Computed values

Compound & System & Theory & HOMO energy [eV] & LUMO energy (may be a diffuse state) [eV] & Continuum solvation energy [kJ/mol] & Dipole moment (about the center of mass) [D] \\
\hline
[Bi(C$_2$H$_8$N$_2$)$_2$(H$_2$O)$_4$]3+ (solvent: water) & distorted dodecahedral, singlet, ligand bound by 4 amine N; ligand, in any protonation state: ethylenediamine & ωB97M-V/SMD//B3LYP-D4 with no outer waters & -10.020 & 0.411 & -1651.9 & 2.00 \\
aqueous [GeCl2(OH)]⁻ & trigonal pyramidal, singlet & ωB97M-V/SMD//B3LYP-D4 with no outer waters & -8.571 & 0.999 & -211.3 & 2.09 \\